Calculations on Sr2NaAuO4 [P4/mmm, #123] with SevenNet-l3i5 (machine-learned potential) yield an energy of formation of -1.79 eV per atom. Calculations on TaMoNiAl [F-43m, #216] (under uniaxial strain of +0.75% in the [001] direction) with r2SCAN meta-GGA yield a computed band gap of 0.00 eV. With r2SCAN meta-GGA, we obtain for Fe2CoNiGe8 [Immm] (+1.6% biaxial strain in the (010) plane, other dimensions held) a density of states within about 0.4 eV of the Fermi level of 0.281 states/eV per atom, a spin polarisation near the Fermi level of 29.75 % and a largest spin moment on one atom of 1.083 μB. Calculations on SrC6 [Pm-3m, #221] with DFT (PBEsol) (remark: doubtful) yield a density of states within about 0.2 eV of the Fermi level of 0.473 states/eV per atom. With SCC-DFTB+LJ (tight binding), we obtain for C20H20S2 [P-1, #2] (at 2 gigapascals) a computed band gap of 2.67 eV. Calculations on ordered Cs1.5Na1.5Bi [P3m1, #156] with r2SCAN meta-GGA (remark: doubtful: the gap is so narrow that the bands may be crossed or inverted) yield a computed band gap of 0.14 eV. Calculations on ordered In0.25Ga0.75P0.5Sb0.5 [Cmm2, #35] (under uniaxial strain of -3% in the [100] direction) with HSE06 hybrid DFT yield a computed band gap of 0.38 eV. With r2SCAN meta-GGA, we obtain for DyCuPb [P4/nmm, #129] a net moment of 1.65 μB per atom. With rVV10, we obtain for C4H5ClN2O4 [P2_1/c, #14] (at 4.5 gigapascals) a mean electron mass of 2.61 electron masses. Calculations on Ga2O3 (gallium sesquioxide) [Pnma, #62] with r2SCAN+D3(BJ) yield a mean electron mass of 0.27 electron masses. Experimentally, Ga2O3 (β, C2/m) has an electron mass of 0.28 m_e. Calculations on AuAg [P2_1/m, #11] with DFT-LDA (remark: doubtful: it includes the strain energy of another functional's geometry) yield an energy of formation of -0.05 eV per atom. Experimentally, Ag0.5Au0.5 (alloy, Fm-3m) has a formation enthalpy of -0.95 kcal/mol (solid solution). Calculations on ordered Sr0.75Ca0.25S [P4/mmm, #123] with GW (G0W0@r2SCAN) yield a computed band gap of 4.23 eV. With SevenNet-l3i5+D3(BJ) (machine-learned potential), we obtain for C7H6IN3O4S2 [P1, #1] a volume of 11.7 Å³ per atom. Calculations on CSe2 (carbon diselenide) [Pnma, #62] with SevenNet-0+D3(BJ) (machine-learned potential) (remark: doubtful: it relaxed to a cell whose proportions differ from the given one's by over 8%) yield a volume of 30.1 Å³ per atom. With r2SCAN meta-GGA, we obtain for ordered TaZrS3Te0.5Se0.5 [Cm, #8] a volume of 23.8 Å³ per atom. With DFT-LDA, we obtain for La2CdS4 [Fd-3m] (remark: doubtful: it includes the strain energy of another functional's geometry) an energy of formation of -1.68 eV per atom.